Relaxed structures from a DFT study of a Ga vacancy near the interface of Al2SiO5 on GaN(0001)

They can include metastable forms and reference structures, such as a clean host or a free molecule. Learned potentials proposed many of the starting structures, and made any amorphous part.

A periodic cell (Al30Ga74H4N75O76Si15, charge +1), relaxed in r2SCAN:
274
Lattice="11.4785 0 0 -0.4415 11.47 0 0.5053 -0.5656 23.5528" pbc="T T T"
N 0.489 1.642 0.032
N 8.098 5.595 0.047
N 10.328 7.869 0.015
N 9.456 10.91 0.027
N 3.636 0.916 0.057
N 2.676 3.911 0.061
N 4.973 6.833 0.133
N 1.159 10.134 0.061
Ga 8.508 0.73 0.491
Ga 5.432 1.46 0.516
Ga 10.727 3.003 0.64
Ga 7.603 3.769 0.581
Ga 1.462 5.346 0.592
Ga 9.954 6.034 0.583
Ga 0.704 8.316 0.613
Ga 8.937 9.138 0.617
Ga 5.672 9.836 0.565
Ga 3.064 10.477 0.641
Ga 2.237 2.119 0.697
N 4.05 6.474 0.653
Ga 7.017 7.048 0.675
Ga -0.241 11.343 0.707
Ga 4.39 4.161 0.761
N 8.509 0.69 2.466
N 5.44 1.451 2.486
N 7.635 3.749 2.526
N 9.864 6.041 2.54
N 2.328 2.19 2.617
N 10.733 2.979 2.582
N 4.546 4.474 2.61
N 1.469 5.301 2.55
N 6.769 6.81 2.565
N 0.614 8.32 2.555
N 8.983 9.1 2.575
N 5.876 9.884 2.558
N 2.812 10.614 2.597
N -0.298 11.367 2.621
N 3.687 7.568 2.728
Ga 6.756 0.176 3.177
Ga 3.68 0.916 3.216
Ga 8.957 2.463 3.171
Ga 5.894 3.208 3.215
Ga 2.742 3.999 3.237
Ga 11.187 4.776 3.2
Ga 8.098 5.53 3.193
Ga 4.983 6.313 3.23
Ga 1.952 7.071 3.228
Ga 10.32 7.831 3.19
Ga 7.198 8.624 3.205
Ga 4.125 9.327 3.236
Ga 1.056 10.095 3.226
Ga 9.392 10.884 3.201
Ga 0.559 1.687 3.252
N 6.755 0.182 5.14
N 8.956 2.463 5.126
N 8.085 5.525 5.143
N 3.661 0.935 5.173
N 0.566 1.691 5.195
N 5.869 3.22 5.151
N 2.766 3.989 5.176
N 11.174 4.758 5.15
N 5.002 6.267 5.179
N 1.883 7.055 5.199
N 10.298 7.831 5.152
N 7.192 8.59 5.159
N 4.109 9.364 5.208
N 1.019 10.114 5.183
N 9.395 10.887 5.154
Ga 0.125 -0.1 5.822
Ga 8.516 0.686 5.79
Ga 5.424 1.44 5.797
Ga 2.335 2.203 5.823
Ga 10.717 2.978 5.784
Ga 7.637 3.737 5.776
Ga 4.541 4.5 5.795
Ga 1.452 5.279 5.811
Ga 9.856 6.045 5.771
Ga 6.751 6.801 5.789
Ga 3.668 7.563 5.788
Ga 0.581 8.337 5.829
Ga 8.961 9.096 5.788
Ga 5.867 9.866 5.809
Ga 2.78 10.617 5.837
N 8.516 0.685 7.744
N 5.403 1.452 7.744
N 10.715 2.975 7.739
N 7.624 3.731 7.728
N 4.52 4.503 7.743
N 9.852 6.041 7.722
N 6.731 6.798 7.737
N 8.955 9.091 7.747
N 11.588 -0.1 7.793
N 2.321 2.199 7.791
N 1.452 5.274 7.76
N 3.662 7.559 7.751
N 0.581 8.357 7.793
N 5.856 9.865 7.767
N 2.762 10.612 7.806
Ga 8.074 5.533 8.313
Ga 6.74 0.189 8.361
Ga 3.656 0.917 8.417
Ga 0.538 1.69 8.393
Ga 8.956 2.467 8.374
Ga 5.842 3.241 8.362
Ga 2.765 4 8.395
Ga 11.167 4.758 8.359
Ga 4.961 6.282 8.399
Ga 1.906 7.063 8.398
Ga 10.291 7.825 8.377
Ga 7.185 8.579 8.374
Ga 4.09 9.323 8.43
Ga 9.37 10.867 8.416
Ga 1.004 10.132 8.482
N 8.08 5.542 10.244
N 6.723 0.217 10.294
N 8.955 2.482 10.341
N 5.822 3.258 10.31
N 11.172 4.753 10.315
N 1.9 7.062 10.344
N 10.308 7.814 10.328
N 7.169 8.563 10.318
N 3.643 0.912 10.391
N 0.508 1.684 10.367
N 2.744 3.999 10.364
N 4.944 6.261 10.364
N 4.082 9.3 10.395
N 9.322 10.862 10.391
N 0.986 10.163 10.514
Ga 7.604 3.786 10.843
Ga 5.407 1.463 10.929
Ga 2.29 2.2 10.884
Ga 1.441 5.299 10.95
Ga 9.835 6.036 10.855
Ga 6.724 6.776 10.887
Ga 5.86 9.871 10.904
Ga 8.458 0.704 10.967
Ga 10.704 3.001 10.968
Ga 4.507 4.504 11.023
Ga 0.583 8.32 10.973
Ga 8.924 9.035 11.023
Ga 11.488 -0.072 11.054
Ga 3.65 7.524 11.118
Ga 2.824 10.59 11.12
H 9.074 8.839 12.534
O 6.064 10.237 12.637
O 7.564 3.813 12.695
O 9.78 5.673 12.709
O 6.819 6.406 12.684
O 5.444 1.8 12.8
O 2.223 2.071 12.754
O 0.903 8.179 12.822
O 11.061 0.348 12.924
O 8.342 1.038 12.855
O 11.094 3.15 12.886
O 4.15 4.164 12.889
O 1.177 5.471 12.852
O 3.549 7.105 12.909
O 3.286 10.463 12.91
Al 7.106 2.239 13.387
Al 0.596 1.761 13.503
Al 11.143 4.83 13.461
Al 8.168 5.424 13.485
Al 3.856 2.242 13.585
Al 2.103 6.711 13.772
Al 9.49 0.151 13.93
Si 0.505 8.842 14.249
Si 6.414 10.037 14.154
O 8.103 10.071 14.212
Al 6.325 7.037 14.288
Si 4.233 4.783 14.41
Si 2.822 10.824 14.389
O 1.276 10.248 14.461
O 8.102 7.026 14.628
O 10.46 8.897 14.629
O 3.447 0.921 14.684
O 5.903 8.624 14.728
O 8.686 4.478 14.877
O 5.508 5.607 14.852
Al 8.799 8.596 14.976
O 7.122 2.335 15.065
O 4.042 3.272 15.107
O 2.893 5.521 15.062
O 1.129 7.566 15.145
O 6.379 -0.287 15.157
O 0.74 1.679 15.181
O 11.18 5.228 15.248
O 9.717 0.686 15.537
O 3.469 10.281 15.866
Si 9.743 4.741 15.979
Al 0.936 0.725 16.543
Si 6.609 2.421 16.529
Al 11.547 6.747 16.467
Al 5.467 -0.319 16.601
Al 3.48 2.385 16.664
O 8.618 8.92 16.667
O 5.216 1.548 16.814
O 10.067 3.331 16.776
O 1.731 3.478 16.864
Al 2.704 5.023 16.867
O 9.693 6.099 16.919
O 0.666 10.492 16.918
Al 9.429 1.476 16.999
O 6.549 3.897 17.127
O 2.572 0.944 17.279
O 1.443 6.147 17.442
Al 2.567 10.625 17.418
O 7.692 1.614 17.524
Al 11.685 3.203 17.628
O 3.867 6.726 17.551
O 6.734 6.946 17.562
O 11.132 8.059 17.579
O 3.916 3.902 17.692
O 6.511 10.149 17.792
O 11.243 1.372 17.869
Si 8.092 9.708 17.932
Al 8.442 6.784 18.113
Si 0.337 9.384 18.077
O 4.146 10.852 18.208
O 9.304 -0.318 18.293
Si 5.31 7.017 18.275
O 1.985 9.05 18.275
Al 2.386 7.301 18.449
Al 5.48 4.078 18.459
O 11.272 4.142 19.02
O 8.302 8.454 19.055
O 8.778 5.368 19.245
O 4.941 8.358 19.195
Al 5.431 10.253 19.212
Al 10.695 0.169 19.267
O 9.139 2.596 19.318
O 5.431 5.664 19.28
O 11.173 10.195 19.28
Al 7.493 1.863 19.381
Si 9.752 4.131 19.601
O 6.183 3.005 19.654
O 6.932 0.246 19.997
O 2.287 6.955 20.097
O 10.69 0.936 20.901
Al 8.101 8.35 20.943
Al 5.84 5.965 20.977
O 6.532 7.542 21.065
Al 4.703 8.35 21.064
O 5.462 9.965 21.053
O 10.13 3.803 21.215
O 9.517 7.472 21.229
O 8.133 10.087 21.184
O 1.843 -0.398 21.3
O 7.679 2.155 21.317
O 1.428 2.558 21.27
O 2.438 4.699 21.253
O 11.636 5.949 21.284
O 4.62 2.469 21.425
O 0.453 8.588 21.432
Si 2.628 6.309 21.537
O 4.287 6.637 21.5
O 3.137 9.049 21.458
Si 6.776 10.889 21.476
Al 9.459 2.172 21.575
Si 6.187 2.971 21.562
Al 0.485 4.245 21.558
Al 0.874 0.959 21.729
O 6.421 4.573 21.703
Al 3.07 3.148 21.761
Si 10.983 7.309 21.81
Si 1.681 9.577 21.855
H 4.087 0.341 22.59
H 8.589 5.062 22.581
H 9.959 10.286 22.56
N 7.23 -0.265 23.202
N 2.238 6.475 23.216
N 9.479 1.966 23.444
N 6.327 2.717 23.45
N 11.724 4.16 23.482
N 7.689 8.192 23.534

A periodic cell (Al30Ga74H4N75O76Si15, net moment 3 μB), relaxed in r2SCAN:
274
Lattice="11.4785 0 0 -0.4415 11.47 0 0.5053 -0.5656 23.5528" pbc="T T T"
N 3.584 0.926 0.042
N 10.288 7.84 0.048
N 7.246 8.612 0.035
N 0.998 10.143 0.036
N 0.47 1.662 0.057
N 2.695 3.967 0.057
N 8.094 5.552 0.075
N 9.386 10.872 0.074
Ga 8.465 0.728 0.506
Ga 5.387 1.488 0.507
Ga 10.69 3.006 0.644
Ga 7.571 3.738 0.55
Ga 4.491 4.5 0.596
Ga 1.43 5.281 0.625
Ga 9.891 5.999 0.608
Ga 6.729 6.845 0.64
Ga 5.895 9.846 0.606
Ga 2.796 10.565 0.644
Ga 2.242 2.198 0.689
Ga 0.585 8.364 0.661
Ga 8.947 9.079 0.718
Ga -0.331 11.384 0.724
N 8.482 0.695 2.483
N 5.405 1.453 2.484
N 7.605 3.746 2.514
N 4.517 4.508 2.547
N 5.87 9.894 2.547
N 2.3 2.206 2.611
N 10.7 2.989 2.588
N 1.438 5.309 2.563
N 9.839 6.042 2.563
N 6.741 6.817 2.58
N 3.652 7.589 2.615
N 0.573 8.338 2.578
N 8.96 9.102 2.633
N 2.763 10.631 2.578
N -0.336 11.383 2.638
Ga 6.726 0.199 3.182
Ga 3.652 0.938 3.206
Ga 8.921 2.476 3.174
Ga 5.839 3.24 3.165
Ga 2.759 4.014 3.197
Ga 11.159 4.778 3.212
Ga 8.057 5.531 3.181
Ga 4.94 6.322 3.151
Ga 1.937 7.084 3.202
Ga 10.289 7.817 3.229
Ga 7.169 8.597 3.217
Ga 4.092 9.328 3.178
Ga 1.013 10.117 3.248
Ga 9.359 10.9 3.228
Ga 0.537 1.708 3.251
N 6.732 0.194 5.14
N 8.934 2.471 5.13
N 5.843 3.237 5.122
N 8.061 5.531 5.139
N 4.967 6.29 5.135
N 3.638 0.944 5.161
N 0.547 1.702 5.196
N 2.751 3.999 5.152
N 11.156 4.766 5.157
N 1.871 7.069 5.174
N 10.278 7.836 5.175
N 7.169 8.601 5.165
N 4.087 9.376 5.161
N 0.997 10.127 5.191
N 9.374 10.896 5.172
Ga 11.583 -0.084 5.833
Ga 8.494 0.698 5.797
Ga 5.401 1.464 5.782
Ga 2.319 2.221 5.813
Ga 10.697 2.986 5.787
Ga 7.607 3.745 5.765
Ga 4.522 4.522 5.77
Ga 1.443 5.286 5.793
Ga 9.829 6.043 5.775
Ga 6.717 6.804 5.77
Ga 3.655 7.576 5.772
Ga 0.569 8.343 5.827
Ga 8.936 9.104 5.798
Ga 5.839 9.876 5.796
Ga 2.767 10.628 5.825
N 8.505 0.694 7.746
N 5.389 1.468 7.73
N 10.703 2.984 7.738
N 7.608 3.739 7.72
N 4.509 4.516 7.726
N 1.443 5.281 7.743
N 9.839 6.044 7.719
N 6.714 6.804 7.723
N 3.653 7.571 7.734
N 11.573 -0.089 7.798
N 2.311 2.211 7.783
N 0.575 8.364 7.784
N 8.94 9.1 7.752
N 5.837 9.876 7.751
N 2.753 10.623 7.791
Ga 6.724 0.203 8.348
Ga 8.059 5.54 8.309
Ga 3.647 0.929 8.412
Ga 0.529 1.703 8.395
Ga 8.942 2.481 8.374
Ga 5.828 3.255 8.362
Ga 2.759 4.013 8.392
Ga 11.16 4.767 8.357
Ga 4.949 6.29 8.394
Ga 1.901 7.066 8.386
Ga 10.282 7.829 8.366
Ga 7.163 8.586 8.366
Ga 4.077 9.332 8.423
Ga 9.356 10.873 8.428
Ga 0.997 10.143 8.474
N 8.078 5.553 10.237
N 6.717 0.232 10.272
N 8.952 2.495 10.337
N 5.818 3.27 10.31
N 11.171 4.76 10.311
N 1.903 7.06 10.324
N 10.311 7.817 10.305
N 7.15 8.574 10.308
N 3.642 0.921 10.383
N 0.506 1.696 10.361
N 2.745 4.01 10.363
N 4.942 6.265 10.358
N 4.075 9.304 10.381
N 9.313 10.861 10.409
N 0.983 10.175 10.493
Ga 5.407 1.471 10.936
Ga 2.291 2.21 10.886
Ga 7.601 3.799 10.851
Ga 9.834 6.044 10.856
Ga 6.721 6.783 10.889
Ga 0.587 8.326 10.945
Ga 5.849 9.889 10.9
Ga 8.444 0.719 10.966
Ga 10.702 3.011 10.976
Ga 4.505 4.514 11.042
Ga 1.438 5.307 10.957
Ga 8.916 9.022 11.012
Ga 11.49 -0.061 11.051
Ga 3.645 7.529 11.113
Ga 2.821 10.596 11.115
H 9.034 8.666 12.493
O 6.01 10.352 12.613
O 2.235 2.092 12.749
O 7.571 3.834 12.701
O 9.79 5.678 12.704
O 6.838 6.41 12.677
O 8.35 1.09 12.838
O 5.455 1.818 12.799
O 0.955 8.185 12.76
O 11.086 0.374 12.908
O 11.101 3.161 12.885
O 4.163 4.165 12.913
O 1.186 5.46 12.861
O 3.571 7.085 12.895
O 3.307 10.452 12.885
Al 7.11 2.265 13.409
Al 0.615 1.781 13.511
Al 11.141 4.837 13.484
Al 8.187 5.432 13.505
Al 3.867 2.243 13.601
Al 2.151 6.665 13.788
Al 9.505 0.186 13.891
O 8.137 10.096 14.02
Si 6.449 10.083 14.102
Si 0.549 8.829 14.188
Al 6.348 7.048 14.28
Si 4.277 4.769 14.444
O 1.33 10.217 14.438
Si 2.87 10.805 14.38
O 10.492 8.892 14.493
O 8.125 7.04 14.619
O 5.936 8.654 14.63
O 3.459 0.904 14.657
O 5.557 5.605 14.849
O 8.736 4.479 14.884
Al 8.831 8.638 14.858
O 7.102 2.4 15.081
O 4.088 3.256 15.135
O 2.943 5.511 15.092
O 1.155 7.548 15.085
O 6.473 -0.281 15.171
O 0.779 1.728 15.186
O 11.182 5.248 15.262
O 9.724 0.75 15.477
O 3.545 10.279 15.843
Si 9.752 4.754 16.03
Al 0.088 6.755 16.425
O 8.612 9.233 16.432
Al 1.042 0.821 16.568
Si 6.658 2.433 16.573
Al 5.605 -0.382 16.658
Al 3.618 2.387 16.733
O 5.292 1.514 16.84
O 10.095 3.369 16.861
Al 2.766 5.033 16.95
O 0.737 10.576 16.868
Al 9.477 1.369 17.019
O 1.751 3.511 16.959
O 9.688 6.108 16.961
O 6.59 3.886 17.222
O 2.669 0.977 17.3
O 1.457 6.18 17.4
O 11.147 8.142 17.405
Al 2.642 10.643 17.387
O 7.754 1.593 17.523
Al 11.703 3.237 17.707
O 3.988 3.873 17.745
O 3.893 6.601 17.653
O 6.705 6.76 17.74
Si 8.127 9.694 17.846
O 6.513 10.118 17.773
O 11.293 1.385 17.883
Si 0.376 9.423 17.966
Al 8.427 6.724 18.232
O 2.015 9.061 18.176
O 4.193 10.804 18.22
O 9.342 -0.285 18.252
Al 2.42 7.335 18.394
Si 5.306 6.891 18.505
Al 5.539 4.068 18.592
O 8.426 8.433 18.833
O 11.308 4.08 19.179
Al 5.411 10.046 19.23
O 11.233 10.191 19.209
Al 10.736 0.144 19.256
O 8.812 5.292 19.272
O 4.935 8.287 19.26
Al 7.523 1.707 19.382
O 9.152 2.518 19.424
O 6.194 2.813 19.639
O 5.34 5.579 19.551
Si 9.74 4.064 19.659
O 7.043 0.068 19.974
O 2.087 6.958 19.997
O 10.672 0.883 20.912
O 5.339 9.984 21.101
O 2.314 4.691 21.215
O 1.747 -0.389 21.294
O 7.66 1.958 21.338
O 1.407 2.54 21.294
O 10.095 3.786 21.288
O 9.375 7.303 21.294
O 6.332 7.486 21.333
O 8.029 9.851 21.334
O 4.605 2.589 21.41
O 0.233 5.995 21.397
Si 2.408 6.314 21.413
O 0.242 8.627 21.443
O 2.93 9.018 21.362
Si 6.234 2.913 21.516
Al 0.444 4.206 21.524
O 6.696 4.463 21.485
Al 5.653 5.862 21.464
Si 6.736 10.786 21.484
Al 9.427 2.117 21.55
O 4.02 6.639 21.591
Al 4.591 8.386 21.572
Al 7.913 8.134 21.683
Al 0.827 0.969 21.757
Al 3.04 3.189 21.763
Si 10.866 7.301 21.839
Si 1.525 9.576 21.811
H 4.039 0.344 22.574
H 8.556 5.006 22.608
H 9.894 10.232 22.607
N 2.057 6.466 23.197
N 7.186 -0.338 23.256
N 9.467 1.932 23.438
N 6.313 2.682 23.416
N 5.641 5.575 23.413
N 11.701 4.164 23.486
N 4.68 8.901 23.459

A periodic cell (Al30Ga74H4N75O76Si15, charge -1, net moment 2 μB), relaxed in r2SCAN:
274
Lattice="11.4785 0 0 -0.4415 11.47 0 0.5053 -0.5656 23.5528" pbc="T T T"
N 3.58 0.922 0.048
N 10.268 7.838 0.034
N 0.993 10.132 0.035
N 0.472 1.653 0.054
N 2.694 3.969 0.068
N 8.099 5.551 0.076
N 7.241 8.634 0.053
N 9.383 10.872 0.081
Ga 8.46 0.716 0.52
Ga 5.378 1.495 0.509
Ga 10.7 3.003 0.646
Ga 7.574 3.742 0.554
Ga 4.486 4.508 0.581
Ga 1.441 5.361 0.575
Ga 9.909 6.003 0.584
Ga 6.742 6.854 0.637
Ga 0.621 8.301 0.606
Ga 5.891 9.857 0.622
Ga 2.783 10.551 0.638
Ga 2.237 2.207 0.686
Ga 8.962 9.07 0.713
Ga -0.325 11.37 0.716
N 8.482 0.692 2.497
N 5.404 1.456 2.489
N 7.607 3.746 2.52
N 4.523 4.512 2.541
N 1.442 5.312 2.549
N 2.301 2.206 2.613
N 10.704 2.984 2.595
N 9.843 6.04 2.558
N 6.749 6.819 2.581
N 3.668 7.593 2.645
N 0.576 8.334 2.56
N 8.964 9.101 2.636
N 5.872 9.9 2.562
N 2.765 10.63 2.579
N -0.334 11.381 2.637
Ga 6.725 0.203 3.188
Ga 3.648 0.937 3.201
Ga 0.54 1.704 3.247
Ga 8.925 2.477 3.172
Ga 5.838 3.245 3.162
Ga 2.755 4.024 3.175
Ga 11.172 4.781 3.194
Ga 8.067 5.534 3.174
Ga 4.947 6.325 3.15
Ga 1.944 7.086 3.179
Ga 10.303 7.815 3.212
Ga 7.175 8.598 3.214
Ga 4.093 9.328 3.184
Ga 1.012 10.102 3.231
Ga 9.364 10.896 3.225
N 6.734 0.196 5.148
N 8.936 2.471 5.134
N 5.844 3.236 5.125
N 2.755 4 5.146
N 8.065 5.531 5.14
N 4.975 6.286 5.144
N 3.639 0.944 5.163
N 0.549 1.7 5.198
N 11.159 4.765 5.152
N 1.873 7.069 5.173
N 10.282 7.835 5.172
N 7.171 8.601 5.169
N 4.089 9.381 5.173
N 0.998 10.125 5.186
N 9.376 10.896 5.175
Ga 11.587 -0.087 5.827
Ga 8.498 0.698 5.794
Ga 5.4 1.464 5.78
Ga 2.321 2.224 5.805
Ga 10.701 2.988 5.779
Ga 7.609 3.746 5.76
Ga 4.521 4.521 5.766
Ga 1.446 5.288 5.782
Ga 9.836 6.043 5.766
Ga 6.721 6.802 5.768
Ga 3.656 7.575 5.759
Ga 0.573 8.34 5.819
Ga 8.941 9.101 5.792
Ga 5.842 9.876 5.796
Ga 2.765 10.628 5.821
N 8.507 0.694 7.748
N 5.388 1.468 7.733
N 10.705 2.983 7.737
N 7.609 3.739 7.721
N 4.509 4.515 7.727
N 1.445 5.28 7.742
N 9.842 6.043 7.718
N 6.717 6.804 7.726
N 3.654 7.569 7.732
N 11.575 -0.091 7.799
N 2.312 2.211 7.783
N 0.576 8.363 7.783
N 8.942 9.098 7.753
N 5.84 9.876 7.755
N 2.752 10.623 7.794
Ga 6.725 0.203 8.345
Ga 8.062 5.541 8.304
Ga 3.645 0.928 8.41
Ga 0.53 1.702 8.391
Ga 8.945 2.48 8.37
Ga 5.828 3.256 8.358
Ga 2.76 4.012 8.389
Ga 11.163 4.766 8.353
Ga 4.949 6.289 8.391
Ga 1.903 7.064 8.382
Ga 10.285 7.828 8.362
Ga 7.165 8.585 8.364
Ga 4.077 9.329 8.418
Ga 9.357 10.871 8.425
Ga 0.997 10.141 8.474
N 8.08 5.553 10.235
N 6.717 0.233 10.271
N 8.954 2.494 10.336
N 5.817 3.271 10.309
N 11.173 4.758 10.311
N 1.902 7.059 10.325
N 10.313 7.816 10.305
N 7.15 8.573 10.309
N 3.639 0.917 10.386
N 0.505 1.694 10.362
N 2.745 4.008 10.365
N 4.942 6.264 10.359
N 4.075 9.301 10.378
N 9.313 10.86 10.409
N 0.981 10.172 10.498
Ga 7.602 3.799 10.844
Ga 5.405 1.471 10.931
Ga 2.29 2.209 10.887
Ga 9.836 6.043 10.853
Ga 6.72 6.782 10.888
Ga 5.848 9.889 10.897
Ga 8.444 0.718 10.965
Ga 10.703 3.01 10.977
Ga 4.504 4.513 11.046
Ga 1.439 5.305 10.96
Ga 0.588 8.323 10.951
Ga 8.916 9.02 11.011
Ga 11.488 -0.062 11.055
Ga 3.645 7.527 11.116
Ga 2.821 10.59 11.117
H 9.028 8.66 12.491
O 5.997 10.36 12.609
O 7.57 3.837 12.693
O 9.793 5.68 12.703
O 6.836 6.409 12.678
O 8.345 1.094 12.837
O 5.447 1.821 12.79
O 2.228 2.097 12.752
O 0.952 8.171 12.769
O 11.077 0.377 12.911
O 11.098 3.159 12.89
O 4.158 4.167 12.918
O 1.188 5.454 12.866
O 3.564 7.081 12.897
O 3.296 10.407 12.887
Al 7.102 2.27 13.398
Al 0.611 1.778 13.518
Al 11.14 4.836 13.489
Al 8.189 5.435 13.501
Al 3.862 2.239 13.605
Al 2.146 6.664 13.797
Al 9.494 0.193 13.902
O 8.125 10.102 14.011
Si 6.437 10.086 14.097
Si 0.539 8.82 14.195
Al 6.346 7.043 14.284
O 1.317 10.211 14.439
Si 2.864 10.784 14.379
Si 4.266 4.765 14.454
O 10.481 8.897 14.479
O 3.459 0.882 14.632
O 8.123 7.043 14.619
O 5.931 8.651 14.617
O 5.551 5.601 14.85
O 8.739 4.479 14.873
Al 8.822 8.645 14.856
O 7.066 2.408 15.065
O 4.067 3.251 15.138
O 2.943 5.522 15.109
O 1.141 7.54 15.097
O 6.451 -0.284 15.167
O 0.781 1.705 15.191
O 11.188 5.239 15.266
O 9.71 0.756 15.488
O 3.532 10.261 15.845
Si 9.754 4.742 16.025
O 8.615 9.271 16.417
Al 0.088 6.737 16.456
Al 1.027 0.772 16.563
Si 6.626 2.421 16.56
Al 5.592 -0.379 16.663
O 5.255 1.515 16.83
Al 3.571 2.402 16.756
O 10.105 3.34 16.815
O 1.782 3.501 16.948
O 0.745 10.531 16.875
Al 9.461 1.392 17.035
Al 2.779 5.052 16.985
O 9.687 6.091 16.961
O 6.586 3.874 17.208
O 2.652 0.953 17.291
O 1.448 6.169 17.449
O 11.128 8.126 17.419
Al 2.632 10.612 17.399
O 7.713 1.558 17.488
Al 11.716 3.208 17.671
O 3.868 6.587 17.713
O 6.706 6.763 17.706
O 3.995 3.876 17.764
Si 8.118 9.701 17.836
O 6.502 10.124 17.761
O 11.301 1.362 17.869
Si 0.367 9.396 17.992
Al 8.423 6.708 18.246
O 2 9.028 18.223
O 4.181 10.795 18.222
O 9.321 -0.278 18.263
Si 5.32 6.891 18.504
Al 2.392 7.297 18.515
Al 5.558 4.063 18.592
O 8.415 8.431 18.806
O 11.3 4.053 19.12
O 4.96 8.293 19.243
Al 5.412 10.051 19.233
O 11.207 10.185 19.209
Al 10.72 0.145 19.26
O 9.156 2.491 19.307
O 8.811 5.261 19.265
Al 7.531 1.694 19.358
O 5.409 5.576 19.536
O 6.21 2.805 19.633
Si 9.749 4.026 19.635
O 7.005 0.073 19.96
O 2.055 6.935 20.122
O 10.673 0.869 20.918
O 5.341 9.986 21.107
O 1.737 -0.413 21.287
O 7.684 1.941 21.316
O 1.422 2.536 21.285
O 10.091 3.693 21.25
O 2.301 4.713 21.268
O 11.456 5.902 21.303
O 9.351 7.405 21.271
O 6.369 7.51 21.326
O 8.031 9.911 21.334
O 4.615 2.635 21.401
Al 5.724 5.87 21.447
O 0.26 8.588 21.436
O 2.954 9.026 21.373
Si 6.252 2.918 21.505
O 6.75 4.456 21.471
O 4.114 6.639 21.514
Si 6.721 10.817 21.486
Al 9.438 2.071 21.599
Al 0.432 4.224 21.55
Si 2.505 6.33 21.55
Al 4.613 8.383 21.586
Al 7.913 8.197 21.706
Al 0.845 0.964 21.751
Al 3.038 3.207 21.773
Si 10.839 7.273 21.814
Si 1.527 9.55 21.812
H 4.032 0.337 22.58
H 8.557 4.997 22.608
H 9.892 10.233 22.614
N 2.123 6.479 23.226
N 7.175 -0.328 23.265
N 6.321 2.682 23.406
N 5.668 5.572 23.397
N 9.461 1.916 23.469
N 11.695 4.142 23.495
N 4.687 8.905 23.468
